First-principles data

Rh₃Te₂ [No. 63], Br replacing Te (7-fold site), 25% Br substitution by DFT-PBEsol => average DOS within approximately ±0.4 eV of the Fermi level 0.716 states/eV per atom
CoGe₄La₄Mn₇ [No. 160] by PET-OMat-S (machine-learned potential) => K0 84 GPa